unsupported ultrathin film of rutile-phase TiO2 (P42/mnm) consisting of 2 cation planes parallel to (101), zero adsorbate coverage by r2SCAN+rVV10 (remark: not checked against measurements) => mean bond length of surface oxygen with 2 cation neighbours 1.82 angstrom, mean net Bader charge of surface O coordinated to 2 metal atoms -1.08 e, mean bond length of surface oxygen with 3 cation neighbours 2.00 angstrom, mean net Bader charge of surface O coordinated to 3 metal atoms -1.20 e
Mo(110) (clean surface), surface Mo atom (bonded to H and 10 Mo; level with the adsorbate-free surface's top heavy atom; one of 3 alike) beside reacted HCl (split into Cl (on Mo) and H (on Mo)), areal coverage of 0.89 per square nanometer by r2SCAN+rVV10 (remark: other products may be lower) => length of the Mo–H bond 2.04 angstrom, shortest Mo–Mo bond 2.64 angstrom, longest Mo–Mo bond length 3.15 angstrom
amorphous phase of In-Ga-Zn-O with 3:1:2 cation stoichiometry, In atom (with a share of the trapped electrons; neighbours O at 2.15, 2.27, 2.29 and 2.35 Å; nearest metal Zn at 2.70 Å; 1.93 Å from the defect) at an O vacancy (charge 0; the missing O was bonded to 3 In and 1 Zn; nearest metals Zn at 1.6 Å, In at 1.9 Å, In at 2.5 Å, In at 2.9 Å and In at 3.1 Å) by HSE06 on r2SCAN geometries (remark: such values missed their lab check, which had only other elements; a learned potential made the glass; it may ionize in a larger cell) => quadrupole coupling constant C_Q of ¹¹⁵In -242 MHz, asymmetry parameter of the nuclear quadrupole interaction 0.39
polar orthorhombic (Pca21) HfO2 with Ti on 6.25% of the cation sites, (111) film at 0% biaxial strain, one quasi-random Hf30Ti2O64 cell, uniform polarization reversal with the polar and spacer layers swapping roles by r2SCAN+rVV10 (remark: not checked against measurements) => energy barrier for polarization reversal 74.9 meV per formula unit, ΔE(reversed − initial), same dopant site occupancy 0.0 meV per formula unit, c-axis spontaneous polarization, half the polarization change on switching 54.0 μC cm⁻², Ps (⊥ film plane) 31.5 μC cm⁻²
wurtzite GaN with Sc on 16.7% of the cation sites, (0001) film at -1% biaxial strain, one quasi-random Ga40Sc8N48 cell, single domain by DFT (LDA) (remark: not checked against measurements) => elastic constant C11 331 GPa, elastic constant C12 155 GPa, elastic constant C13 125 GPa, elastic constant C33 336 GPa, elastic constant C44 79 GPa
one N atom replacing one O atom in amorphous In-Zn oxide (In:Zn atomic ratio 1:5), site: O, original first shell: 3 Zn at 1.96/1.98/2.00 Å + 1 In at 2.23 Å by HSE06 (relaxed in HSE06) (remark: a learned potential made the glass; not checked against measurements, and a related check on crystals missed; the RPA puts such levels lower in energy; one site in one model) => Ec − ε(1-/1+) 0.76 eV
the gas-phase dissociative ionization e⁻ + Zr(NMe2)(OH)2 → Zr(OH)2 + NMe2⁺ + 2 e⁻ by PBE0-D3(BJ)//ωB97X-D3(BJ) (remark: not checked against measurements; a ground state's spin is unsure; the ion is taken intact, though it has a lower isomer) => thermochemical threshold at 0 K 12.61 eV
hydroxylated cubic bixbyite Y2O3(111) (3.1 bridging OH/nm²), Cl atom (in Cl3Hf; bonded to Hf, and to Y of the surface; accepting an H bond from O) of the adsorbed product of the step O-H* + HfCl4 → O-HfCl3* + HCl, areal coverage of 0.52 per square nanometer by PBEsol ΔSCF on r2SCAN+rVV10 geometries (remark: not checked against measurements; the product may have lower forms) => Cl 2p3/2 core-electron binding energy shift (ΔCEBE) relative to Cl bound to Hf in an isolated HfCl4 molecule -3.94 eV
Cu2O(100) with 5.6 bridging OH/nm² (model of native copper oxide), reaction Zr(NMe2)4 → Zr(NMe2)3* + NMe2* (with further changes of bonds; Zr(NMe2)4 = tetrakis(dimethylamido)zirconium), 1.43 nm² periodic slab model by HSE06-D3(BJ)//r2SCAN+rVV10 (remark: r2SCAN+rVV10 missed its lab check on barriers; crowded by its periodic images; the saddle may be that of another motion) => saddle-point energy relative to the isolated reactants -0.92 eV
amorphous SiO2, one Cl2 molecule, at one cell's lowest site, centred 3 Å from the nearest atom of the undisturbed glass, closest contact Cl to O 2.80 Å by PBE0-D3(BJ) on r2SCAN+rVV10 geometries (remark: not checked against measurements; a learned potential made the glass) => dissolution energy (referenced to the free gas, negative if favorable) -0.37 eV
Ru(0001) (clean surface), surface Ru atom (bonded to 9 Ru, and to Cl and Mo of the adsorbate; 0.1 Å above the adsorbate-free surface's top heavy atom) beside reacted MoOCl4 (split into ClMoO (on Ru) and 3 × Cl (on Ru)), areal coverage of 0.99 per square nanometer by r2SCAN ΔSCF on r2SCAN+rVV10 geometries (remark: its lab check passed, but had no case like this; other products may be lower) => EB(Ru 3d5/2) (EF = 0, calibrated to one experimental line) 279.91 eV, ΔEB(Ru 3d5/2) relative to the substrate line -0.09 eV, initial-state part of BE(Ru 3d5/2) − BE(substrate Ru 3d5/2) -0.10 eV, ΔBE_final(Ru 3d5/2) vs. substrate peak 0.01 eV
the reaction N2H4* → 2 NH2* on Rh(111) precovered with 1.9 acac per nm², 1.57 nm² cell, acac: acetylacetonate by optB88-vdW//rev-vdW-DF2 (remark: the same calculation in rev-vdW-DF2 missed its lab check on clean surfaces' barriers; the clean surface's cell may differ in width) => transition-state energy relative to that on the clean surface, both referenced to the gas phase -0.18 eV
m-Hf0.5Zr0.5O2 (010) slab in vacuum (P21/c, 4 cation layers), Hf/Zr/Hf/Zr plane sequence, bare faces by r2SCAN+rVV10 (remark: not checked against measurements; the film left that phase as it relaxed, and what it became depends on the search) => slab energy in excess of the bulk crystal divided by the total area of both surfaces 1.480 J m-2, ΔE vs. bulk monoclinic (P21/c) 613.4 meV per cation, magnitude of the vacuum potential step across the slab 0.00 eV
gas-phase dissociation Mo(EtCp)(CO)⁺ → Mo(EtCp)⁺ (rearranged) + CO by ωB97M-V//ωB97X-D3(BJ) (remark: not checked against measurements; far from the other functionals) => ΔE_diss(0 K) 1.48 eV
gaseous SiClBr3⁻, doublet, anion of: tribromochlorosilane by ωB97X-D3(BJ) => vibrational zero-point energy 0.120 eV, lowest harmonic vibrational frequency 62 cm⁻¹, maximum harmonic wavenumber ν̃_max 492 cm⁻¹
bare Mo(110) versus amorphous Si3N4 with 4.3 NH2 and 4.3 NH per nm², initial uptake of dicarbonyl(methylcyclopentadienyl)(nitrosyl)molybdenum after the inhibitor acetylacetone (enol) (100 Pa; a full layer wherever it stays), precursor at 10 Pa by transition-state theory on r2SCAN+rVV10 (no better than guessing on published processes) (remark: this method missed its lab check on sticking probabilities; first steps on ideal surfaces, not a film's selectivity; one patch of a glass that a learned potential made; the slab has a lower form; this approach missed its lab check on selectivity; uptake on Mo(110) is rough) => log10 uptake rate on Mo(110) minus log10 uptake rate on Si3N4 at 150 °C -13.9, log10 uptake rate on Mo(110) minus log10 uptake rate on Si3N4 at 250 °C -11.8, log10 uptake rate on Mo(110) minus log10 uptake rate on Si3N4 at 350 °C -10.3